wurtzite GaN (P63mc), Sc on Ga's site next to interstitial N, charge 0, spin 1/2, about C1 symmetry, nucleus: Ga with 4 N at 1.92 to 1.94 Å, 2.75 Å from the atom with the most spin; DD-PBE0 on HSE06 geometries (remark: the isotropic part lacks core polarization); gallium-69 contact hyperfine constant 165 MHz; ⁶⁹Ga anisotropic hyperfine parameter b (A∥ = a + 2b) 18.4 MHz